Calculated properties

| Formula | System | Functional | Remark | ΔN_Bader of the electrode due to the defect (positive for electrons gained) | Distance between the closest Ta and Hf atoms across the vacancy [Å] |
|---|---|---|---|---|---|
| an O vacancy in a stack of amorphous HfO2 between TaN(001) electrodes with 4.8 more O per nm² | 2.0 Å from the electrode's outer plane at interface 1, at a site bonded to 2 Hf + 1 Ta, 8.0×10¹³ per cm² | r²SCAN | one site in one model; includes another atom's leaving its site; only metastable here | 1.16 | 3.66 |